DFT results

With r²SCAN, we obtain for Hf3RhIr2Al3 (P-62m, No. 189) an electric field gradient V_zz at Hf of 15.1 ×10²¹ V/m², a η_Q(Hf) of 0.03, a magnitude of e²qQ/h at the Hf site of 1234 MHz and a highest zero-field quadrupole resonance frequency of the Hf nuclei of 264 MHz.